Computed values

Task: estimate the r2SCAN result for cubic NbO [Pm-3m, no. 221] (ε = +1.5% along [111], all other strain components zero).
Answer: mean distance to the nearest neighbour 2.119 Å, shortest distance from O to its first shell of neighbours 2.119 Å and longest distance from O to its first shell of neighbours 2.119 Å

Q: What does r²SCAN+D3(BJ) give for trigonal HfSnPtSe6 [P3m1, no. 156] (lattice parameters set to TiSnPtSe6 values)?
A: The mean distance to the nearest neighbour is 2.611 Å and the mean distance from the Hf site to its 6 nearest neighbours is 2.652 Å.

Task: estimate the r2SCAN result for orthorhombic Nb3Zr2W3 [Immm, no. 71] (lattice parameters set to Nb3V2W3 values).
Answer: mean distance to the nearest neighbour 2.676 Å and mean distance from the Zr site to its 14 nearest neighbours 2.970 Å

Task: estimate the r2SCAN result for Ba4Co2AuZn [P-6m2] (on the lattice of Ba4Rh2AuZn).
Answer: mean distance to the nearest neighbour 3.014 Å and mean distance from the Co site to its 3 nearest neighbours 2.624 Å

Task: estimate the r²SCAN+rVV10 result for Ge2Sb4SeTe7 [Pm] (+3.38% shear strain between [010] and [001]).
Answer: mean distance to the nearest neighbour 2.942 Å, shortest distance from Ge to its first shell of neighbours 2.809 Å and longest distance from Ge to its first shell of neighbours 2.818 Å

Q: What does r2SCAN give for trigonal CsMoSeO6 [P312, no. 149] (lattice parameters set to CsMoTeO6 values)?
A: The mean distance to the nearest neighbour is 2.061 Å and the mean distance from the Se site to its 6 nearest neighbours is 1.919 Å.

Task: estimate the r2SCAN result for bcc Nb (+1.8% shear deformation between [110] and [001]).
Answer: mean distance to the nearest neighbour 2.837 Å, shortest distance from Nb to its first shell of neighbours 2.837 Å and longest distance from Nb to its first shell of neighbours 2.886 Å

Q: What does r2SCAN give for monoclinic Rh2Pt4In7Sn [Pm, no. 6] (ε = +1.6% along [100], all other strain components zero)?
A: The mean distance to the nearest neighbour is 2.709 Å, the shortest distance from Rh to its first shell of neighbours is 2.736 Å and the longest distance from Rh to its first shell of neighbours is 2.784 Å.